{"compound": "MgPbF6", "space_group": "R-3", "method": "r²SCAN", "formation energy [eV atom⁻¹]": -2.76}
{"compound": "YCo2SiP", "space_group": "I4mm, #107", "method": "HISS", "volume [Å^3/atom]": 14.0}